NbSnS4, sheet
functional: DFT (PBEsol)
mean distance to the closest neighbouring atom: 2.486 Å
geometric thickness (center to center of the outermost atoms): 2.893 Å
mean separation ⟨d⟩ between tin and its 6 closest neighbors: 2.589 Å
mean separation ⟨d⟩ between niobium and its 6 closest neighbors: 2.472 Å

(010)-oriented Ti<sub>3</sub>Cr<sub>3</sub>S surface [Cm, no. 8], 3.8-Å-thick slab
functional: DFT-LDA
remark: doubtful
mean distance to the closest neighbouring atom: 2.220 Å
slab thickness between the outermost nuclei: 2.631 Å
shortest interatomic distance d<sub>min</sub>: 2.108 Å

HfZrSnSe<sub>5</sub>S, two-dimensional crystal
functional: DFT (PBEsol)
mean distance to the closest neighbouring atom: 2.607 Å
geometric thickness (center to center of the outermost atoms): 3.253 Å
a: 3.728 Å
unit-cell edge length b: 19.57 Å
mean separation ⟨d⟩ between selenium and its 3 closest neighbors: 2.684 Å
mean separation ⟨d⟩ between sulfur and its 3 closest neighbors: 2.578 Å

WMoTe4 [Pmma], sheet, 2 layers
functional: rVV10
mean distance to the closest neighbouring atom: 2.765 Å
geometric thickness (center to center of the outermost atoms): 10.78 Å
mean spacing of neighbouring layers: 7.126 Å

(11-20)-oriented Ga<sub>5</sub>PAs<sub>2</sub>Sb<sub>2</sub> surface [R3m, no. 160], 8.2-Å-thick slab
functional: r2SCAN meta-GGA
mean distance to the closest neighbouring atom: 2.468 Å
slab thickness between the outermost nuclei: 7.284 Å
shortest interatomic distance d<sub>min</sub>: 2.317 Å

(001)-oriented TiTa<sub>2</sub>Si<sub>6</sub> surface [C222, no. 21], 13.1-Å-thick slab
functional: DFT (PBEsol)
mean distance to the closest neighbouring atom: 2.563 Å
slab thickness between the outermost nuclei: 11.02 Å
shortest interatomic distance d<sub>min</sub>: 2.537 Å

Au, (111) surface slab, ~12 Å thick, outermost Au replaced by Pt
functional: DFT (PBEsol)
mean distance to the closest neighbouring atom: 2.834 Å
geometric thickness (center to center of the outermost atoms): 9.234 Å
nearest-neighbour separation between a substitutional atom and the host film: 2.822 Å

(010)-oriented Ti<sub>2</sub>SnGeO<sub>8</sub> surface [Immm, no. 71], 9.8-Å-thick slab
functional: DFT (PBEsol)
mean distance to the closest neighbouring atom: 1.898 Å
slab thickness between the outermost nuclei: 9.078 Å
shortest interatomic distance d<sub>min</sub>: 1.789 Å

(110)-oriented InAlN<sub>2</sub> surface [I-42d, no. 122], 10.0-Å-thick slab
functional: DFT (PBEsol)
mean distance to the closest neighbouring atom: 1.921 Å
slab thickness between the outermost nuclei: 8.644 Å
shortest interatomic distance d<sub>min</sub>: 1.799 Å

ZrRe2 [P63/mmc], (10-10) surface, 4.6 Å film
functional: DFT (PBE)
mean distance to the closest neighbouring atom: 2.652 Å
slab thickness between the outermost nuclei: 2.907 Å
shortest interatomic distance d<sub>min</sub>: 2.384 Å

VAu4 [I4/m], (110) surface, 4.5 Å film
functional: DFT (PBEsol)
mean distance to the closest neighbouring atom: 2.717 Å
slab thickness between the outermost nuclei: 3.350 Å
shortest interatomic distance d<sub>min</sub>: 2.705 Å

(100)-oriented tetragonal ZrAl<sub>3</sub> surface, 6.0-Å-thick slab
functional: DFT (PBEsol)
mean distance to the closest neighbouring atom: 2.817 Å
slab thickness between the outermost nuclei: 4.183 Å
shortest interatomic distance d<sub>min</sub>: 2.783 Å

Ba2LaNbO6 [C2/m], (010) surface, 12.1 Å film
functional: DFT (PBEsol)
mean distance to the closest neighbouring atom: 2.153 Å
slab thickness between the outermost nuclei: 11.32 Å
shortest interatomic distance d<sub>min</sub>: 1.840 Å

(111)-oriented fluorite-type CoSi<sub>2</sub> surface, 6.2-Å-thick slab
functional: DFT (PBE)
mean distance to the closest neighbouring atom: 2.304 Å
slab thickness between the outermost nuclei: 4.478 Å
shortest interatomic distance d<sub>min</sub>: 2.295 Å

(11-20)-oriented WSiC<sub>2</sub> surface [P3m1, no. 156], 4.6-Å-thick slab
functional: DFT (PBEsol)
mean distance to the closest neighbouring atom: 1.867 Å
slab thickness between the outermost nuclei: 3.249 Å
shortest interatomic distance d<sub>min</sub>: 1.818 Å

wurtzite InN [P63mc], (10-10) surface, 9.3 Å film
functional: DFT (PBE)
mean distance to the closest neighbouring atom: 2.113 Å
slab thickness between the outermost nuclei: 7.248 Å
shortest interatomic distance d<sub>min</sub>: 2.058 Å

(10-10)-oriented TaMoN<sub>2</sub> surface [P-3m1, no. 164], 7.5-Å-thick slab
functional: DFT (PBEsol)
mean distance to the closest neighbouring atom: 2.122 Å
slab thickness between the outermost nuclei: 6.226 Å
shortest interatomic distance d<sub>min</sub>: 2.089 Å

(11-20)-oriented B<sub>2</sub>NP surface [R3m, no. 160], 10.2-Å-thick slab
functional: DFT (PBE)
mean distance to the closest neighbouring atom: 1.645 Å
slab thickness between the outermost nuclei: 9.562 Å
shortest interatomic distance d<sub>min</sub>: 1.485 Å

Sb4SeTe5 [Cm], (010) surface, 4.2 Å film
functional: DFT (PBE)
mean distance to the closest neighbouring atom: 2.742 Å
slab thickness between the outermost nuclei: 4.895 Å
shortest interatomic distance d<sub>min</sub>: 2.583 Å

layered hexagonal AlN [P63/mmc], (10-10) surface, 14.3 Å film
functional: DFT (PBE)
mean distance to the closest neighbouring atom: 1.901 Å
slab thickness between the outermost nuclei: 12.49 Å
shortest interatomic distance d<sub>min</sub>: 1.871 Å

Cs2S3 [Cmc21], (100) surface, 3.9 Å film
functional: DFT (PBE)
mean distance to the closest neighbouring atom: 2.562 Å
slab thickness between the outermost nuclei: 3.388 Å
shortest interatomic distance d<sub>min</sub>: 2.086 Å

wurtzite HgS [P63mc], (10-10) surface, 3.6 Å film
functional: r2SCAN meta-GGA
mean distance to the closest neighbouring atom: 2.473 Å
slab thickness between the outermost nuclei: 1.730 Å
shortest interatomic distance d<sub>min</sub>: 2.473 Å

monoclinic InGaO3 [C2/m], (001) surface, 11.8 Å film
functional: DFT (PBEsol)
mean distance to the closest neighbouring atom: 1.896 Å
slab thickness between the outermost nuclei: 10.86 Å
shortest interatomic distance d<sub>min</sub>: 1.816 Å

(001)-oriented OsO<sub>2</sub> surface [P4<sub>2</sub>/mnm, no. 136], 6.4-Å-thick slab
functional: DFT (PBEsol)
mean distance to the closest neighbouring atom: 1.882 Å
slab thickness between the outermost nuclei: 4.611 Å
shortest interatomic distance d<sub>min</sub>: 1.839 Å

NbPt2Al3 [Pmc21], (110) surface, 11.2 Å film
functional: DFT (PBE)
mean distance to the closest neighbouring atom: 2.538 Å
slab thickness between the outermost nuclei: 9.757 Å
shortest interatomic distance d<sub>min</sub>: 2.438 Å

TiVC2 [R-3m], (10-10) surface, 3.5 Å film
functional: DFT (PBE)
mean distance to the closest neighbouring atom: 1.987 Å
slab thickness between the outermost nuclei: 2.270 Å
shortest interatomic distance d<sub>min</sub>: 1.941 Å

(0001)-oriented Pt<sub>2</sub>Si<sub>3</sub> surface [P6<sub>3</sub>/mmc, no. 194], 12.1-Å-thick slab
functional: DFT (PBE)
mean distance to the closest neighbouring atom: 2.450 Å
slab thickness between the outermost nuclei: 10.11 Å
shortest interatomic distance d<sub>min</sub>: 2.367 Å

sodium bismuth tetrafluoride (NaBiF₄) [R3̄m, #166], (112̄0) surface plane, t_film = 6.2 Å
functional: DFT (PBE)
mean distance to the closest neighbouring atom: 2.289 Å
slab thickness between the outermost nuclei: 3.961 Å
shortest interatomic distance d<sub>min</sub>: 2.228 Å

Ga<sub>3</sub>Te<sub>2</sub>Se [Cm, no. 8], two-dimensional crystal, thickness of 2 layers
functional: PBE+D3(BJ)
mean distance to the closest neighbouring atom: 2.522 Å
geometric thickness (center to center of the outermost atoms): 12.82 Å
mean spacing of neighbouring layers: 7.271 Å

GaP, (10-10) film, about 10 Å thick, with N for the outermost P
functional: DFT (PBEsol)
mean distance to the closest neighbouring atom: 2.127 Å
geometric thickness (center to center of the outermost atoms): 6.517 Å
nearest-neighbour separation between a substitutional atom and the host film: 1.834 Å

(001)-oriented tetragonal CsO<sub>2</sub> surface [I4/mmm, no. 139], 7.1-Å-thick slab
functional: DFT (PBEsol)
mean distance to the closest neighbouring atom: 1.828 Å
slab thickness between the outermost nuclei: 4.669 Å
shortest interatomic distance d<sub>min</sub>: 1.342 Å

(110)-oriented C49 ZrSi<sub>2</sub> surface, 7.1-Å-thick slab
functional: DFT (PBEsol)
mean distance to the closest neighbouring atom: 2.512 Å
slab thickness between the outermost nuclei: 6.027 Å
shortest interatomic distance d<sub>min</sub>: 2.386 Å